Simulation summary

Within r2SCAN, AlK3O3 in C2/m, #12 is found to have a hole self-trapping energy of 0.84 eV and a hole polaron level depth (ε_pol − E_VBM) of 1.99 eV.
Within r2SCAN, Cd2Zn4(NH2)3F9 in Pmn21 is found to have a hole self-trapping energy of 1.10 eV and a hole polaron level depth (ε_pol − E_VBM) of 2.52 eV.
Within r2SCAN, Al4GaNa8HSi6BO26F in P1, #1 is found to have a hole self-trapping energy of 1.67 eV and a hole polaron level depth (ε_pol − E_VBM) of 3.46 eV.
Within r2SCAN, Al3Rb6H4F11 in Pmmm, #47 is found to have a hole self-trapping energy of 1.31 eV and a hole polaron level depth (ε_pol − E_VBM) of 3.20 eV.